Calculated properties

[DFT-PBEsol] orthorhombic TiNiSi₂ in Pmmn, orthorhombic, (001) face, 9.7 Å thick layer: avg. NN distance rNN = 2.352 Å, z_max − z_min of the slab's atomic positions = 7.791 Å, smallest interatomic separation = 2.277 Å
[DFT-r2SCAN] monoclinic In₂AlP₂As in Cm, monoclinic, (010) face, 6.2 Å thick layer: avg. NN distance rNN = 2.431 Å, z_max − z_min of the slab's atomic positions = 4.752 Å, smallest interatomic separation = 2.312 Å
[DFT-PBEsol] orthorhombic ZrTiSi₄ in F222, orthorhombic, (110) face, 4.2 Å thick layer: avg. NN distance rNN = 2.461 Å, z_max − z_min of the slab's atomic positions = 2.997 Å, smallest interatomic separation = 2.387 Å
[DFT-PBEsol] orthorhombic TiTaMo₂ in Imm2, orthorhombic, (010) face, 8.9 Å thick layer: avg. NN distance rNN = 2.625 Å, z_max − z_min of the slab's atomic positions = 6.559 Å, smallest interatomic separation = 2.571 Å